First-principles data

PET-OMat-S (machine-learned potential) predicts that ordered K1.5Na0.5CuAs in Pm has a transverse speed of sound in a polycrystal of 1.812 km/s and an elastic Debye temperature of 200.5 K.
r2SCAN+D3(BJ) gives Ag2POF5 in Imm2 (on the lattice of Ag2AsOF5) a mean electronic relative permittivity of 2.208 and a long-wavelength refractive index (mean over directions) of 1.486.
GGA-PBEsol predicts that CsAgO2 in Pmmm has a hole mass (harmonic mean over directions) of 1.812 m_e, a shear modulus (Hill average) of 21.87 GPa, a Young's modulus (Hill average) of 56.61 GPa, a Poisson's ratio (Hill average) of 0.294 and a longitudinal speed of sound in a polycrystal of 3.546 km/s.
PET-MAD-S 1.6 (machine-learned potential) predicts that Li3Sc3Ag3Al2Ga in Imm2 (+0.5% biaxial strain in the (001) plane) (remark: without LO-TO splitting) has a top optical phonon of 387 cm⁻¹.
v2-sregTM gives CsCdSbCl6 in P312 a calculated smallest direct gap of 3.663 eV.
HSE predicts that calcium disulphide in Cmcm has a calculated smallest direct gap of 2.817 eV and a hole mass (harmonic mean over directions) of 0.553 m_e.
PET-OMat-S (machine-learned potential) predicts that BiGaSeO6 in P312 has a bulk modulus of 140 GPa.
DFT-LDA predicts that Ta2PtPd in Cmmm has a density of states within about 0.2 eV of the Fermi level of 0.630 states/eV per atom and a mean Fermi velocity of 5.594 10⁵ m/s.
GGA-PBEsol predicts that ordered Mg0.5Hg0.5GeAs2 in I-4 (uniaxially strained by +2.4% along [001], zero transverse strain) has a lowest optical phonon at the zone centre (negative if imaginary) of 39.65 cm⁻¹.
HSE06+D3(BJ) gives zirconium(IV) telluride in R-3m (uniaxial strain ε = +1.2% along [11-20]) a calculated band gap of 0.00 eV.
DFT-LDA predicts that ScGaZnO4 in R3m ((0001) in-plane biaxial strain of +1.5%) has a calculated smallest direct gap of 2.463 eV.
GFN1-xTB (tight binding) predicts that In2GaN3 in P-3m1 ((0001) in-plane biaxial strain of +2%) has a volume of 13.4 Å³ per atom.